* CuCo2O4 spinel, biaxial ε_∥ = +1.6%, (001) plane: PET-OMat-S (machine-learned potential) mean atomic volume 10 Å³ per atom